[r²SCAN+rVV10] In-substituted polar orthorhombic HfO2 with In on 6.25% of cation sites and 1.56% of the O sites vacant to compensate it, epitaxial constraint: polar phase (111), biaxial strain -2%, orientation of lowest energy for this phase, 1 SQS, Hf30In2O63 (remark: not checked against measurements): total energy difference with respect to the Pca2_1 ferroelectric film = 0.0 meV per formula unit
[r²SCAN on r²SCAN+rVV10 geometries] Si3N4(0001) (β phase, NH2: 6.0 nm⁻², NH: 6.0 nm⁻²), O atom (in C4H10O2Sb; bonded to C and Sb; one of 2 alike) of the adsorbed product of the step N-H* + Sb(OEt)3 → N-Sb(OEt)2* + EtOH, surface coverage 0.67 nm⁻² (remark: the product may have lower forms; less sure, as electrons probably drifted into a level that the hole pulls down): Bader atomic charge q(O) in the core-hole final state, hole charge counted = -0.71 e, Bader electron gain ΔN of the adsorbate in response to core ionization (overestimates the transferred charge) = 0.18
[optB86b-vdW on r²SCAN geometries] palladium silicide (P-62m, no. 189), Ge diffusing by the vacancy mechanism, occupying the Pd lattice site, associated with a missing Pd atom (remark: not checked against measurements; the host rearranges differently round the pair and the lone vacancy): solute–vacancy binding energy (positive = attractive) = 0.41 eV
[DFT-LDA] wurtzite-structure ZnS with 33.3% of its cation sites occupied by Ca, cell and ions relaxed to zero stress, one Zn32Ca16S48 SQS cell, single ferroelectric domain (remark: not checked against measurements): elastic tensor component C11 = 72 GPa, elastic tensor component C12 = 40 GPa, elastic tensor component C13 = 30 GPa, elastic tensor component C33 = 73 GPa, elastic tensor component C44 = 18 GPa
[HSE06 on r²SCAN+rVV10 geometries] ferroelectric orthorhombic HfO2 (space group Pca21) with 3.12% of the anion sites occupied by N and 3.12% by H, Hf32O60N2H2 cell at zero stress, coherent polarization reversal in which polar layers become spacers and vice versa (remark: another path to the same state is lower): computed bandgap (at the transition state) = 5.34 eV
[G0W0@ωB97X-D3(BJ)//ωB97X-D3(BJ)] gaseous CrCl2, name: chromium dichloride (remark: not checked against measurements): vertical ionization energy from occupied level 1 (counted from the HOMO, degenerate levels as one) = 10.2 eV, vertical ionization energy from occupied level 2 (counted from the HOMO, degenerate levels as one) = 10.4 eV, vertical ionization energy from occupied level 3 (counted from the HOMO, degenerate levels as one) = 11.4 eV, vertical ionization energy from occupied level 4 (counted from the HOMO, degenerate levels as one) = 11.9 eV, vertical ionization energy from occupied level 5 (counted from the HOMO, degenerate levels as one) = 12.2 eV, vertical ionization energy from occupied level 6 (counted from the HOMO, degenerate levels as one) = 12.5 eV
[r2SCAN meta-GGA] amorphous InZnO_x (In/Zn = 5/1), O atom (bonded to 3 In; 2.03 Å from the defect) at interstitial H (charge -1; as a hydroxyl; nearest metals In at 2.5 Å, In at 2.5 Å, In at 2.6 Å, In at 2.9 Å and In at 2.9 Å) (remark: not checked against measurements; a learned potential made the glass; the structure isn't a minimum in HSE06; it may ionize in a larger cell; metals trap two of the electrons, and in HSE06 such forms are almost never as stable as charge +1; includes a lasting rearrangement of the glass; without the cell's charged background, about 0.2 eV higher per unit of positive charge; with the core hole its sign may differ): initial-state oxygen 1s core-electron binding energy minus its mean value in the film without defects = 0.22 eV, defect-induced initial-state shift in the O 1s binding energy of the same atom = 0.31 eV
[binary-encounter-Bethe (BEB) theory on G0W0 levels//ωB97X-D3(BJ)] gaseous MoMeCl2, name: dichloro(methyl)molybdenum (remark: not checked against measurements): total electron-impact ionization cross section Q_ion(70 eV) = 15.8 Å², total electron-impact ionization cross section Q_ion(100 eV) = 15.1 Å², total electron-impact ionization cross section Q_ion(200 eV) = 11.7 Å², total electron-impact ionization cross section Q_ion(500 eV) = 6.78 Å², total electron-impact ionization cross section Q_ion(1000 eV) = 4.08 Å²
[PBE0-D3(BJ) on r²SCAN+rVV10 geometries] non-crystalline ZnSnO3, reaction Sn-O + HF → Sn-F + H-O of one molecule with one Sn-O bond, for cleavage of an individual 2 Å Sn–O bond chosen for a low-lying transition state, target Sn bearing 5 O, departing O shared by 2 Sn and 1 Zn at 126° and 132° to that bond (remark: the same calculation in r2SCAN+rVV10 missed its lab check on reaction energies; a learned potential made the glass; the search is unsure in glasses with a metal; the molecule falls apart with no barrier; the attacked bond doesn't fully break): reaction energy relative to the gas-phase molecule and the pristine glass (negative = exothermic) = -0.04 eV
[harmonic transition-state theory on rev-vdW-DF2] the reaction CH3CH2CH2CH2* → CH3CH2CH2CH* + H* on Rh(100) (remark: this method missed its lab check on barriers): lg(k_fwd/s⁻¹) at 200 °C = 10.7, lg(k_fwd/s⁻¹) at 300 °C = 11.1, lg(k_fwd/s⁻¹) at 400 °C = 11.4, log10 of the reverse reaction rate per site in s⁻¹ at unit coverages and 300 °C = 7.5
[r²SCAN+rVV10] Lu-substituted polar orthorhombic HfO2 with Lu on 6.25% of cation sites and 1.56% of the O sites vacant to compensate it, epitaxial constraint: polar phase (111), biaxial strain -2%, orientation of lowest energy for this phase, 1 SQS, Hf30Lu2O63: average AIM (Bader) charge of Lu = 2.20 e, average AIM (Bader) charge of Hf = 2.72 e, average AIM (Bader) charge of O = -1.37 e
[rev-vdW-DF2] hydroxylated α-cristobalite SiO2(101) (single silanols, 4.9 OH/nm²), band of the O-H stretch of OH bonded to Hf (the 2nd highest in wavenumber of 3 such; one mode per cell) at the reacting site before the step Hf-O-H* + ZnEt2 → Hf-O-ZnEt* + C2H6 (earlier: HfCl4 binds at O-H and loses Cl as HCl, then H2O replaces the grafted group's Cl with OH, releasing HCl (three times)), computational cell 1.6 nm² in area: average bond length for the stretching mode = 0.969 Å
[HSE06 hybrid DFT] rock-salt PbSe (Fm-3m), S on Se's site, with the pure elements as reservoirs (remark: not checked against measurements): energy of defect formation with the Fermi level at the gap centre = 0.05 eV, stable charge state q at midgap E_F = 0.00 e, defect formation energy at the valence band maximum (q = 0) = 0.05 eV
[RPBE on r²SCAN+rVV10 geometries] shorted metal-ferroelectric-metal structure of Pca2_1 Hf0.5Zr0.5O2(001) with Ta-terminated TaN(111) as top and bottom electrodes, 8 cation layers thick, ordered alloy, rock-salt TaN strained to match the film, abrupt interfaces, single domain, polarization referenced to cubic fluorite, 1/2 extra O per outermost cation at the top interface, polarization pointing away from that interface (remark: not checked against measurements; an electrode reconstructed): electric field in the film perpendicular to the interfaces (positive in the polarisation direction) = 5.8 MV/cm
[r2SCAN meta-GGA] monoclinic hafnium oxide, F interstitial defect next to a Lu atom occupying a Hf lattice site, net charge -2 e (remark: such values missed their lab check): ΔE_B(O 1s) w.r.t. perfect bulk (initial-state approx., 1 atom, 1.9 Å from defect center) = -1.08 eV, ΔE_B(O 1s) w.r.t. perfect bulk (initial-state approx., 1 atom, 2.0 Å from defect center) = -0.87 eV, ΔE_B(O 1s) w.r.t. perfect bulk (initial-state approx., 1 atom, 2.5 Å from defect center) = -0.55 eV, ΔE_B(O 1s) w.r.t. perfect bulk (initial-state approx., 1 atom, 2.7 Å from defect center) = -0.62 eV, initial-state O 1s core-level binding energy shift relative to the pristine crystal, averaged over 2 atoms at 3.0 Å from the defect center (lower value of 2 inequivalent site types at that distance) = -0.59 eV, initial-state O 1s core-level binding energy shift relative to the pristine crystal for an atom 3.0 Å from the defect center (higher value of 2 inequivalent site types at that distance) = -0.30 eV
[rev-vdW-DF2] the reaction ZrCpCl3(g) + 3 SiH2I2(g) → ZrSi2(s) + CpH(g) + SiI4(g) + 3 HCl(g) + 2 HI(g) (remark: this method missed its lab check, putting depositions too far uphill): electronic energy of reaction = 4.50 eV, Gibbs reaction energy at 200 °C, all gases at 1 bar each = 2.85 eV, Gibbs reaction energy at 300 °C, all gases at 1 bar each = 2.53 eV, Gibbs reaction energy at 400 °C, all gases at 1 bar each = 2.21 eV